First-principles data

Compound; Symmetry; Theory; Remark; Result
GeOTi₃; No. 221; HSE06; -; calculated band-gap energy 0.00 eV
Ge₄S₂SnTe₃; No. 8; r2SCAN; doubtful: it includes the strain energy of another functional's geometry; heat of formation -0.09 eV atom⁻¹
Cl₅Cs₂Sc; No. 123; HSE12s; -; calculated band-gap energy 5.39 eV
CPbV₃; No. 63; vdW-DF-C09; -; average DOS within approximately ±0.2 eV of the Fermi level 0.701 states/eV per atom